Simulation summary

HSE06 run on V_Si near the interface of HfO₂ over SiO₂ on Si₀.₇₅Ge₀.₂₅(001) biaxially strained to Si, 3.1 Å into the Si0.75Ge0.25 from interface 4, the lower (001) face of Si0.75Ge0.25 against SiO2, at a site bonded to 2 Ge + 2 Si (remark: one site in one model; this method missed its lab check) finished: isotropic Si-29 hyperfine coupling of the atom with the most spin (charge state +1) = -243.3 MHz
HSE06 run on an O vacancy near the interface of nitrided SiO2 on 4H-SiC(11-20), 5.3 Å into the amorphous SiO2 from interface 1, at a site bonded to 2 Si (remark: one site in one model; this method missed its lab check) finished: isotropic Si-29 hyperfine coupling of the atom with the most spin (charge state +1) = -1153.7 MHz
HSE06 run on OH-decorated N vacancy near the interface of Si₃N₄ on an Si(001) substrate, 0.1 Å into the Si from interface 1 (remark: one site in one model; the passivant doesn't stay bonded at the defect; this method missed its lab check) finished: isotropic Si-29 hyperfine coupling of the atom with the most spin (charge state +1) = -238.4 MHz
HSE06 run on interstitial H near the Si(001)/Al₂O₃ interface, 0.8 Å into the amorphous Al2O3 from interface 2, the lower (001) face of Si against Al2O3, bonded to 1 O at charge +1, bonded to 1 Si at charge -1 (remark: one site in one model; the defect moves or rebonds away from this site; this method missed its lab check) finished: isotropic Si-29 hyperfine coupling of the atom with the most spin (charge state 0) = -398.5 MHz